DFT results

* bare NiSi(010), in the setting Pnma, whose b is the shortest axis, C atom (bonded to 3 H and N) of intact adsorbed MeNH2, coverage 0.89 per nm²: RPBE ΔSCF on r2SCAN+rVV10 geometries (remark: not checked against measurements; the thin slab distorts; the surface is metastable, as it has a lower form) core-level C 1s binding-energy shift (relative to C bonded to 3 H and N in gaseous MeNH2, after adding the adsorbate-free surface's work function) -0.33 eV
* pristine β-Si₃N₄(0001), C atom (bonded to 2 H, N and C; C-N 1.52 Å, C-C 1.52 Å; one of 3 alike) of intact adsorbed SiH2(NEt2)2, adsorbed at a surface density of 0.67 × 10¹⁴ per cm²: PBEsol ΔSCF on r2SCAN+rVV10 geometries (remark: not checked against measurements; the surface is metastable, as it has a lower form; partly dissociated, with a bond stretched by over 18%; at best metastable, as a reacted form is lower) C 1s binding energy shift relative to gas-phase SiH2[N(C2H5)2]2 (C bonded to 2 H, N and C) 0.29 eV
* hydroxyl-covered monoclinic ZrO₂(1̄11) with a bridging OH density of 4.5 × 10¹⁴ cm⁻², C atom (in C10H31N5Ta; bonded to 3 H and N; one of 10 alike) of reacted Ta(NMe2)5 (turned into C10H31N5Ta (with H from the slab, on O)), adsorbed at a surface density of 0.75 × 10¹⁴ per cm²: PBEsol ΔSCF on r2SCAN+rVV10 geometries (remark: not checked against measurements; other products may be lower) ΔEB(C 1s) relative to C bonded to 3 H and N in the free Ta(NMe2)5 molecule -0.30 eV
* clean (1̄11)-oriented monoclinic HfO₂ surface, C atom (bonded to 2 C and 2 Co) of intact adsorbed dicobalt hexacarbonyl tert-butylacetylene, adsorbed at a surface density of 0.76 × 10¹⁴ per cm²: PBEsol ΔSCF on r2SCAN+rVV10 geometries (remark: not checked against measurements; at best metastable, as a reacted form is lower; less sure, as electrons probably drifted into a level that the hole pulls down) core-level C 1s binding-energy shift (relative to C bonded to 2 C and 2 Co in gaseous CCTBA) -1.22 eV
* Ru(0001) (clean surface), C atom (bonded to H, 2 C and Hf; C-C 1.40 to 1.43 Å, C-Hf 2.50 Å; one of 3 alike) of intact adsorbed Hf(MeCp)2Me(OMe), adsorbed at a surface density of 0.63 × 10¹⁴ per cm²: r2SCAN ΔSCF on r2SCAN+rVV10 geometries (remark: not checked against measurements; partly dissociated, with a bond stretched by over 18%; at best metastable, as a reacted form is lower) core-level C 1s binding-energy shift (relative to C bonded to H, 2 C and Hf in gaseous Hf(MeCp)2Me(OMe), a weighted mean over 8 such atoms, after adding the adsorbate-free surface's work function) -0.26 eV, initial-state part of the C 1s shift (relative to C bonded to H, 2 C and Hf in gaseous Hf(MeCp)2Me(OMe), a weighted mean over 8 such atoms, after adding the adsorbate-free surface's work function) 1.93 eV, final-state (screening) part of the C 1s shift (relative to C bonded to H, 2 C and Hf in gaseous Hf(MeCp)2Me(OMe), a weighted mean over 8 such atoms, after adding the adsorbate-free surface's work function) -2.19 eV
* fluorine-passivated Si(100)-2×1 surface with a single F on every dimer atom, C atom (bonded to 3 H and C; one of 2 alike) of intact adsorbed AlMe2(OiPr), adsorbed at a surface density of 0.85 × 10¹⁴ per cm²: HSE06 ΔSCF on r2SCAN+rVV10 geometries (remark: not checked against measurements; at best metastable, as a reacted form is lower) C 1s binding energy shift relative to C bonded to 3 H and C in gas-phase AlMe2(OiPr) 0.58 eV
* α-Al₂O₃ (0001) (hydroxylated, bridging OH: 15.3 nm⁻²), C atom (in C9H24N3Zr; bonded to 2 H, N and C; one of 3 alike) of the adsorbed product of the step O-H* + Zr(NEtMe)4 → O-Zr(NEtMe)3* + HNEtMe, adsorbed at a surface density of 0.73 × 10¹⁴ per cm²: HSE06 ΔSCF on r2SCAN+rVV10 geometries (remark: not checked against measurements; the product may have lower forms) core-level C 1s binding-energy shift relative to C bonded to 2 H, N and C in gaseous Zr(NEtMe)4 -1.46 eV
* α-quartz SiO₂(101̄0) with 7.6 vicinal silanols per nm², C atom (bonded to 3 H and Al; C-Al 1.96 Å) of intact adsorbed AlMe2Cl, adsorbed at a surface density of 0.76 × 10¹⁴ per cm²: HSE06 ΔSCF on r2SCAN+rVV10 geometries (remark: not checked against measurements) shift in C 1s binding energy from that of C bonded to 3 H and Al in gas-phase dimethylaluminum chloride (DMAC) -0.97 eV
* bare bixbyite Y2O3(111), C atom (in C5H7O2; bonded to O and 2 C; one of 2 alike) of reacted acetylacetone (enol) (split into C5H7O2 (on Y) and H (on O)), coverage 0.52 per nm²: PBEsol ΔSCF on r2SCAN+rVV10 geometries (remark: not checked against measurements; other products may be lower; less sure, as electrons probably drifted into a level that the hole pulls down) C 1s core-level shift (CLS) vs. C bonded to O and 2 C in gas-phase Hacac (C–O 1.25 Å, C–C 1.43–1.50 Å) -0.94 eV
* 4H-silicon carbide, O interstitial next to a Sc-for-Si substitution, 4H polytype, charge -3, on the Si site with 4 C at 1.88 to 1.89 Å, atom: C with 3 Si at 1.79 to 1.86 Å and 1 Sc at 2.17 Å, 2.2 Å from the defect: r2SCAN ΔSCF (remark: such values missed their lab check) C 1s core-level shift relative to the same site in the perfect crystal -2.58 eV, C 1s binding energy minus its site-averaged value in the defect-free lattice -2.60 eV, initial-state contribution to the C 1s core-level shift relative to the same site in the perfect crystal -2.50 eV, screening contribution to the C 1s binding-energy shift with respect to the corresponding site in the pristine crystal -0.08 eV
* Ti(0001) (clean surface), C atom (in C5H7O; bonded to H and 2 C, and to Ti of the surface) of reacted acetylacetone (enol) (split into C5H7O (on Ti), O (on Ti) and H (on Ti)), adsorbed at a surface density of 0.84 × 10¹⁴ per cm²: r2SCAN ΔSCF on r2SCAN+rVV10 geometries (remark: not checked against measurements; other products may be lower) core-level C 1s binding-energy shift (relative to C bonded to H and 2 C in gaseous Hacac, after adding the adsorbate-free surface's work function) -1.66 eV, initial-state part of the C 1s shift (relative to C bonded to H and 2 C in gaseous Hacac, after adding the adsorbate-free surface's work function) 1.48 eV, final-state (screening) part of the C 1s shift (relative to C bonded to H and 2 C in gaseous Hacac, after adding the adsorbate-free surface's work function) -3.14 eV
* bare Rh(111), C atom (in CO; bonded to O, and to 3 Rh of the surface) of reacted Cr(CO)6 (split into C4CrO4 (on Rh) and 2 × CO (on Rh)), coverage 1.01 per nm²: PBEsol ΔSCF on r2SCAN+rVV10 geometries (remark: not checked against measurements; other products may be lower) C 1s BE shift (adsorbate-free surface WF added, ref. C bound to O and Cr in Cr(CO)₆ gas) -2.88 eV